Simulation summary

Calculations on the (111) surface of L12 FeNi3 in Pm-3m (6.0 Å film) with SevenNet-l3i5 (machine-learned potential) yield a γ_surf of 2.12 J/m^2.

Calculations on the (110) facet of L10 TiGa (21.6 Å film) with revPBE (remark: doubtful: it includes the strain energy of another functional's geometry) yield a γ_surf of 1.26 J/m^2.